First-principles data

Task: estimate the r2SCAN result for Ce2Ru2In [P4/mbm] (spin-unpolarized).
Answer: density 9.43 g/cm³, cohesive energy 5.01 eV/atom and states at Fermi level 0.82 per eV per atom

Q: What does HSE06 give for Cs2(OH)2·H2O [C2]?
A: The computed band gap is 5.4 eV.

Q: What does HSE06 give for SrHg2F6 [P-6]?
A: The computed band gap is 4.0 eV.

Q: What does PBE give for HfZrFe4 [F-43m]?
A: The largest atomic moment is 1.89 μB, the magnetisation is 0.84 T, the size of the spin polarisation at Fermi level is 2 % and the lead of parallel spins over the best other order is 78 meV per magnetic atom.

Task: estimate the r2SCAN+rVV10 result for Ra2BaCl6 [P-62m].
Answer: magnetic moment 0.0 μB/atom

Q: What does HSE06 give for CrO2F2 [Fdd2]?
A: The computed least direct gap is 4.37 eV.

Q: What does r2SCAN give for LuIr3 [Pm-3m]?
A: The magnetic moment is 0.0 μB/atom.

Q: What does PBE give for BaPb(BO3)2 [R-3]?
A: The volume is 14 Å³/atom.

Q: What does r2SCAN+U give for Li4Mo5O10 [P-1]?
A: The formation energy is -2.0 eV/atom.

Task: estimate the HSE06 result for K2SnSe3 [P-1].
Answer: formation energy -1.0 eV/atom

Task: estimate the r2SCAN result for CsCuCdTe2 [I-4m2].
Answer: volume 32 Å³/atom

Task: estimate the r2SCAN+rVV10 result for TaBO [P-3m1].
Answer: volume 11 Å³/atom